Calculated properties

CHCHCHCHCCH adsorbed on Mo(111) by rev-vdW-DF2 -> net Bader charge on the adsorbate -2.23 e, work function change on adsorption (one adsorbate per 1.2 nm²) -0.21 eV, highest harmonic wavenumber of the adsorbate 3035 cm-1